DFT results

r2SCAN meta-GGA gives the (010) surface plane of monoclinic Au2La2Ni (space group C2/m) (8.0-Å-thick slab) an average DOS within approximately ±0.2 eV of the Fermi level of 0.644 states/eV per atom.
DFT (PBEsol) predicts that the (100) surface plane of ThCr2Si2-type Fe2Ge2Tb (5.9-Å-thick slab) has an average DOS within approximately ±0.2 eV of the Fermi level of 2.052 states/eV per atom, a spin polarization P close to the Fermi level of -67.35 % and a largest local magnetic moment (spin contribution) of 5.849 μ_B.
DFT (PBEsol) gives the (010) surface plane of orthorhombic Co3Ge3Ti2W (space group Amm2) (15.7-Å-thick slab) an average DOS within approximately ±0.2 eV of the Fermi level of 0.851 states/eV per atom, a spin polarization P close to the Fermi level of -12.91 % and a largest local magnetic moment (spin contribution) of 1.014 μ_B.
HSE06 hybrid DFT gives the (100) surface of Ti4Nb2CN5 (space group C2/m) (9.1 Å film) an average DOS within approximately ±0.2 eV of the Fermi level of 0.338 states/eV per atom.